Simulation summary

With HSE06 on r2SCAN geometries, we obtain for an O atom (bonded to 3 In; to 4 In without the defect; 2.78 Å from the defect) at interstitial H (charge -1; as a hydroxyl; nearest metals Ga at 2.3 Å, Ga at 2.5 Å, Zn at 2.8 Å, In at 2.9 Å and In at 3.0 Å) in amorphous InGaZnO4 (a-InGaZnO4) (remark: such values missed their lab check; a learned potential made the glass; it may ionize in a larger cell; metals trap two of the electrons, and in HSE06 such forms are almost never as stable as charge +1; includes a lasting rearrangement of the glass) a quadrupole coupling C_Q of ¹⁷O of 4.39 MHz.